{"formula": "diamond cubic Si", "sg": "Fd-3m", "case": "Au on Si's site next to interstitial Si, net spin 1 μB at charge 0 and 0 μB at charge -1, in a metastable form at charge 0", "xc": "DFT-HSE06", "remark": "it has rearranged away from the named sites; one charge is never the lowest (negative U)", "generalised configuration coordinate offset ΔQ between the 0 and -1 charge states [amu^½ Å]": 16.33, "maximum atomic displacement between charge states 0 and -1 [angstrom]": 1.11}
{"formula": "Ru(dmbd)(CO)3 adsorbed on Al-terminated RuAl(100) precovered with 14.9 Al per nm²", "case": "1.61 nm² cell, dmbd: 2,3-dimethylbutadiene", "xc": "rev-vdW-DF2", "remark": "the surface itself rearranges; an adsorbed state may be short-lived; the layer is metastable", "net atoms-in-molecules (AIM) charge of the adsorbate [e]": -7.21, "adsorption-induced work function change [eV]": -0.23}
{"formula": "α-cristobalite SiO2(101) with 4.9 single silanols per nm²", "case": "Cl atom (in Cl3HSW; bonded to W; accepting 2 H bonds from O; one of 3 alike) of the adsorbed product of the step O-WCl4* + H2S → O-WCl3(SH)* + HCl (earlier: WCl5 binds at O-H and loses Cl as HCl), coverage 0.61 per nm²", "xc": "r²SCAN ΔSCF on r²SCAN+rVV10 geometries", "remark": "its lab check passed, but had no case like this; the product may have lower forms", "binding energy E_b of the chlorine 2p3/2 level with respect to the vacuum level of the surface without adsorbates (calibrated to one measured line) [eV]": 205.16}
{"formula": "β-Ga2O3", "sg": "C2/m", "case": "Ag on Ga's site, charge +1, spin 1/2, on the Ga site with 6 O at a mean 2.00 Å, about C1 symmetry, nucleus: O with 2 Ga at 1.87 to 2.00 Å and 1 Ag at 2.00 Å, 3.23 Å from the atom with the most spin", "xc": "DFT-HSE06", "Fermi contact hyperfine coupling a_iso of ¹⁷O [MHz]": -15.1, "uniaxial hyperfine constant b of the oxygen-17 nucleus (A∥ = a + 2b) [MHz]": -10.1, "N↑ − N↓ in the atom's Voronoi cell [electrons]": 0.056, "s contribution to the site's PAW-sphere spin magnetisation [electrons]": 0.002, "p-orbital spin population in the atom's PAW sphere [electrons]": 0.049}
{"formula": "amorphous 2:1:3 indium-gallium-zinc oxide", "case": "O atom (bonded to 1 In and 2 Zn; to 1 In and 3 Zn without the defect; 3.12 Å from the defect) at an O vacancy holding one H (charge -1; as H on metal; the missing O was bonded to 3 In and 1 Zn; nearest metals In at 2.0 Å, Zn at 2.4 Å, In at 2.4 Å, In at 2.5 Å and Zn at 2.9 Å)", "xc": "DFT-r2SCAN", "remark": "such values missed their lab check; a learned potential made the glass; metals trap two of the electrons, and in HSE06 such forms are almost never as stable as charge +1; includes a lasting rearrangement of the glass", "¹⁷O QCC (C_Q) [MHz]": -3.54, "EFG asymmetry parameter η": 0.81}
{"formula": "reaction Ti(N(CH3)2)2Cl2* → Ti(CH3NCH2)(N(CH3)2)Cl2* + H* on Al-terminated γ-TiAl(110) precovered with 3.7 CH3CH(CH2)CH3 per nm²", "case": "1.37 nm² of surface per periodic cell", "xc": "harmonic transition-state theory on optB88-vdW//rev-vdW-DF2", "remark": "the same calculation in rev-vdW-DF2 missed its lab check on clean surfaces' barriers; the barrier may be too high, as the path starts above the reactants' lowest state; the surface itself rearranges; the layer rearranges into a higher form than its reference, and a lower one may exist; may include a further rebuilding of the surface; may be too fast, as any rise to the separated fragments isn't counted", "log10 of the reactive sticking probability at 300 °C, assuming no blocking by the layer": -15.0}
{"formula": "rhombohedral Sb2Te3", "case": "Ag at an interstitial site (Ag_i), at the chemical-potential limit giving the lowest formation energy, Δμ(Ag) = -0.01 eV (elemental reference)", "xc": "r²SCAN+rVV10 with HSE06 band edges", "remark": "an unsure finite-size correction; a lower state may be missing; not checked against measurements", "defect formation energy at the valence band maximum (q = +1) [eV]": 0.39, "formation energy for E_F in the middle of the band gap [eV]": 0.60}
{"formula": "hydrolysis of GeH3–SiH3 (a cluster mimicking SiGe) at the Ge–Si bond promoted by H3PO4(aq)", "case": "3 additional explicit water molecules, 1 M etchant, direct pathway without adduct formation", "xc": "ωB97M-V/C-PCM//B3LYP-D4", "remark": "this method missed its lab check; the change with temperature is unreliable; ωB97M-V's barriers for Ge and SiGe are far above those from measured etch rates", "base-10 logarithm of the per-bond Eyring rate in s⁻¹ at 80 °C and an etchant concentration of 1 mol L⁻¹": -18.6, "base-10 logarithm of the per-bond Eyring rate in s⁻¹ at 160 °C and an etchant concentration of 1 mol L⁻¹": -14.3}